Calculated properties

r²SCAN+U run on Sr2FeHfO6 [Fm-3m] finished: sizes of spin moments (with spin-orbit coupling, Fe) = 3.57 μB